PBEsol run on hydroxylated monoclinic HfO2(-111) with terminal and bridging OH densities of 2.3 and 2.3 nm⁻² respectively, band of the O-H stretch of hydrogen-bonded OH bonded to two Hf (the highest in wavenumber of 3 such; one mode per cell) at the reacting site after the step O-H* + TaCl5 → O-TaCl4* + HCl, 1.3 nm² cell (remark: not checked against measurements; the product may have lower forms; rough, from few k-points) finished: infrared intensity (per cell, summed over both in-plane directions) = 1700 km/mol
r2SCAN+rVV10 run on clean AlN(000-1)-(2×2) with Al adatoms, reaction N2H4(g) → NH2* + NH2* (dissociative adsorption; NH2 goes to the Al adatom and NH2 to the N rest atom) at an adatom and the nearest rest atom (bare Al and bare N), 1.00 nm² cell finished: N-Al distance at the transition state (a bond that the reaction forms) = 1.88 Å, N-N distance at the transition state (a bond that the reaction forms) = 2.27 Å, N-N distance at the transition state (a bond that the reaction breaks) = 2.11 Å, lower bound on the transition state's imaginary frequency = 478 cm-1
PBEsol (partly with r2SCAN force constants) + T-matrix run on BN in F-43m, interstitial C, charge +1, 1 unpaired electron (remark: not checked against measurements; the defect's scattering is probably a little low; a charged defect's resonance can depend on the cell's size; leaves out scattering by the defect's spin or reorientation; from a small supercell, whose images affect the defect strongly) finished: lowest resonant phonon-scattering frequency (sharp or broad, from the scattering phase shifts) = 10 THz
PW6B95-D3(BJ)//ωB97X-D3(BJ) run on Nb(N(CH3)2)5 + Al(CH3)3 → Nb(N(CH3)2)4(CH3) + Al(N(CH3)2)(CH3)2 (gas phase) (remark: not checked against measurements) finished: reaction enthalpy at 298 K = -5.2 kJ/mol
LAK on r2SCAN geometries run on a-InZnO (In:Zn = 1:3), Zn atom (bonded to 3 O and 1 H; to 4 O without the defect; 1.78 Å from the defect) at an O vacancy holding one H (charge +1; as H on metal; the missing O was bonded to 4 Zn; nearest metals Zn at 1.9 Å, Zn at 2.0 Å, Zn at 2.1 Å, Zn at 2.7 Å and Zn at 3.4 Å) (remark: such values missed their lab check; a learned potential made the glass) finished: quadrupole coupling C_Q of ⁶⁷Zn = -15.6 MHz
binary-encounter-Bethe (BEB) theory on G0W0 levels//ωB97X-D3(BJ) run on gaseous PH2(SiMe3), name: (trimethylsilyl)phosphine (remark: not checked against measurements) finished: electron energy at the peak of the ionization cross section = 64 eV
r2SCAN+rVV10 run on a shorted capacitor of wurtzite Ga0.67Sc0.33N (0001) between Hf-ended HfN(111) electrodes, 8 cation planes thick, ordered alloy with zigzag chains of the rarer cation, rock-salt HfN strained to fit the film, single domain, at the interface that the polarization points toward (remark: not checked against measurements; an interface reacted) finished: areal density of contacts from the film's N to the electrode's Hf = 31.7 per nm², shortest length of contacts from the film's N to the electrode's Hf = 2.12 Å, mean length of contacts from the film's N to the electrode's Hf = 2.13 Å, areal density of contacts from the film's Ga to the electrode's Hf = 21.1 per nm², shortest length of contacts from the film's Ga to the electrode's Hf = 3.35 Å, mean length of contacts from the film's Ga to the electrode's Hf = 3.47 Å
HISS run on O vacancy with added H and F near the interface of monoclinic HfO2(001) on amorphous SiO2, 0.7 Å into the monoclinic HfO2 from interface 1 (remark: one site in one model; shallow levels aren't counted) finished: stable charge with the Fermi level at the VBM of monoclinic HfO2 = 2 e, stable charge with the Fermi level at the CBM of monoclinic HfO2 = 0.00 e
PBEsol run on β-Si3N4(0001) covered with OH (6.0 nm⁻²) and NH (6.0 nm⁻²), band of the Si-O stretch of O bonded to Hf and Si (mixed with the Hf-O stretch of O bonded to Hf and Si; one mode per cell) at the reacting site after the step O-H* + HfCl4 → O-HfCl3* + HCl, 1.5 nm² cell (remark: not checked against measurements; the product may have lower forms) finished: infrared intensity (per cell, field normal to the surface) = 320 km/mol
BEEF-vdW + harmonic transition-state theory on rescaled rev-vdW-DF2 geometries and vibrations run on inward diffusion of F at the Sc-terminated ScSi(010) surface, axes c < a < b, the most weakly bound atom of an adsorbed layer of 5.2 F atoms/nm² (3 per cell), with the others left on the surface, from its most stable site on the surface to that up to 2.15 Å deep (remark: not checked against measurements; a lower route may have been missed; the saddle leads to a state with another adatom moved) finished: log10 of the rate constant in s⁻¹ (200 °C) = -21.2, log10 of the rate constant in s⁻¹ (300 °C) = -15.5, log10 of the rate constant in s⁻¹ (400 °C) = -11.4
ωB97X-D3(BJ) run on gas-phase oxidative addition MoCp(CO)(NO) + HBr → MoHCpBr(CO)(NO) finished: Br-H distance (reacting bond in the second reactant) = 1.42 Å, Br-H Mayer bond order (reacting bond in the second reactant) = 0.99, Hirshfeld charge on the Br in the second reactant = -0.10 e
HSE06 run on 4H-SiC in P6_3mc, hexagonal, phosphorus-carbon pair (P_C–C_i), on the quasi-cubic site of C, net spin 1 μB at charge +2 and 0 μB at charge +1, in a metastable form at charge +1 (remark: the pair isn't bound at some charges; such values missed their lab check) finished: emission width at 0 K (electron capture at charge +2) = 0.32 eV, emission width at 0 K (hole capture at charge +1) = 0.45 eV
RPBE//rev-vdW-DF2 run on dissociation of adsorbed SiF2N(CH3)2 into adsorbed SiFN(CH3)2 and adsorbed F on the Si-terminated (021) surface of ZrSi2 (c < a < b setting) (remark: not checked against measurements) finished: reaction energy (each species adsorbed separately) = 0.10 eV
DLPNO-CCSD(T)/CBS//B3LYP-D4 plus ωB97M-V/SMD solvation run on the aqueous oxidation of the Si-Si bond of SiH3-SiH3 (a cluster model of silicon) by H2O2, 1 further explicit water, etchant at 1 mol/L, one-step oxidation (remark: this method missed its lab check) finished: Gibbs energy of the reactant complex relative to the separated reactants (25 °C) = 28.5 kJ/mol, Gibbs energy of the transition state relative to the separated reactants (2 Si-O bonds form, Si-Si breaks and O-O breaks, 25 °C) = 145.1 kJ/mol, Gibbs energy of the product complex relative to the separated reactants (25 °C) = -488.6 kJ/mol
r2SCAN+rVV10 run on a shorted capacitor of polar (Pca21) Hf0.5Zr0.5O2 (001) between N-ended MoN(0001) electrodes, 8 cation planes thick, ordered alloy, NiAs-type MoN strained to fit the film, abrupt single-domain model, polarization counted from cubic fluorite (remark: not checked against measurements; the electrode is strained by up to 8.1%; an electrode reconstructed) finished: out-of-plane electric field in the film (negative if it opposes the polarization) = 3.9 MV/cm
HSE06 ΔSCF on r2SCAN+rVV10 geometries run on hydroxylated monoclinic ZrO2(-111), with 4.5 bridging OH per nm², surface Zr atom (bonded to 6 O, and to N of the adsorbate; 1.5 Å below the adsorbate-free surface's top heavy atom) beside intact adsorbed SiH(NMe2)3, coverage 0.75 per nm² (remark: its lab check passed, but had no case like this; a bond of the surface opens; less sure for a transition metal in a compound) finished: core-level Zr 3d5/2 binding-energy shift (relative to the substrate's own line) = -0.18 eV
HSE06 run on low quartz (SiO2), carbon-copper pair (C_O–Cu_i), net spin 0 μB at charge +3 and 1 μB at charge +2, in a metastable form at charge +2 (remark: the same atoms are lower as another defect; a lower electronic state was found; the pair isn't bound at some charges; an unsure charge correction; such energies were too low in their lab check) finished: vertical emission energy if radiative (electron capture at charge +3) = 4.91 eV, vertical photoionization energy (hole release from charge +3) = 2.91 eV
r2SCAN on rescaled PBEsol geometries run on Ni in Fm-3m, cubic, freestanding NW (wire axis ∥ [110], D = 0.46 nm), 4 atoms per repeat, 300 K, current along the wire (remark: not checked against measurements) finished: ballistic conductance (Fermi level shifted by -0.2 eV) = 3.05 G₀, ballistic conductance (Fermi level shifted by -0.1 eV) = 2.54 G₀, ballistic conductance (Fermi level shifted by +0.1 eV) = 2.87 G₀, ballistic conductance (Fermi level shifted by +0.2 eV) = 3.01 G₀
LAK on r2SCAN+rVV10 geometries run on R3m γ-InSe with 6.25% P_Se (P concentration 1.1×10²¹ cm⁻³), bulk layered crystal, periodic array of neutral dopants, site beside 3 In (in its layer's lower half, along z), at the undoped r2SCAN+rVV10 lattice, site symmetry 3m, no spin-orbit coupling (remark: the same calculation in HSE06 missed its lab check; another form is close in energy, and other methods may prefer it) finished: calculated change in the band gap (undoped host with as many holes in jellium) = 0.022 eV, rise of the absorption edge (undoped host with as many holes in jellium) = 0.899 eV, optical effective mass (undoped host with as many holes in jellium) = 0.680 m_e, unscreened plasma energy (undoped host with as many holes in jellium) = 1.47 eV
PBEsol run on clean 2×1-reconstructed Si(001) surface, band of the symmetric C-H stretch of CH3 bonded to Si (one mode per cell) at the reacting site after the step SiH3CH3(g) → SiH2CH3* + H* (at neighbouring atoms of two dimers in one row (bare Si and bare Ge)), 2.4 nm² cell (remark: not checked against measurements; the product may have lower forms) finished: infrared intensity (per cell, field normal to the surface) = 0.1 km/mol
HSE06 run on zinc-blende InP in F-43m, Tc on In's site, in its lowest form at each charge finished: transition level above valence band (+2/+1) = 0.02 eV, pressure coefficient of the transition level's height above the valence band (+2/+1) = -31 meV/GPa, pressure coefficient of the transition level's depth below the conduction band (+2/+1) = 120 meV/GPa
r2SCAN run on a-InGaO (In:Ga = 1:2), O atom (bonded to 2 In and 1 Ga; 3.34 Å from the defect) at an O vacancy (charge 0; the missing O was bonded to 2 In and 2 Ga; nearest metals Ga at 1.5 Å, In at 1.8 Å, In at 2.2 Å, Ga at 2.5 Å and Ga at 3.7 Å) (remark: not checked against measurements; a learned potential made the glass; with the core hole its sign may differ) finished: initial-state O 1s binding-energy shift (relative to its element's mean in the defect-free film) = 0.09 eV, initial-state O 1s binding-energy shift (relative to the same atom without the defect) = -0.26 eV
r2SCAN run on Sb2Te3, primary knock-on tellurium atom, tetradymite structure, bonded to 6 Sb, 140-atom cell at 0 K, at r2SCAN+rVV10's lattice, kicked about 3° off [10-10], 36° from pointing at a bonded neighbour, on a line that passes 1.9 Å from the Sb atom 2.6 Å ahead, one trajectory after a recoil of 10.9 eV (remark: not checked against measurements) finished: energy stored in the relaxed damage = 1.12 eV
transition-state theory on PBEsol with r2SCAN+rVV10's prefactor run on a single Ru adatom on one layer of pseudomorphic Zn on Cu(100) (remark: not checked against measurements; the adatom is metastable, as it's lower once it enters or rearranges the surface; the adatom is partly embedded, or the surface buckles under it; probably depends on the cell's size; functionals disagree on its spin; the added element's arrangement is assumed; the prefactor is assumed, and may be tenfold off) finished: rate per path of exchange with a surface atom (25 °C) = 16000 s⁻¹, rate per path of exchange with a surface atom (100 °C) = 750000 s⁻¹, rate per path of exchange with a surface atom (250 °C) = 6.2e+07 s⁻¹, rate per path of exchange with a surface atom (400 °C) = 7.1e+08 s⁻¹